Crystal & System & Theory & Remark & Work function [eV] \\
\hline
SnSSe & two-dimensional (2D) nanosheet, at the lattice parameters of WSSe & r²SCAN & doubtful & 5.4 \\